Computed values

When HfSn3O8 (space group #65) (-0.75% biaxial strain in the (100) plane) is calculated with PBEsol, the lowest optical phonon at the zone centre (negative if imaginary) is 94.79 cm⁻¹, the mean electronic relative permittivity is 4.479 and the long-wavelength refractive index (mean over directions) is 2.116.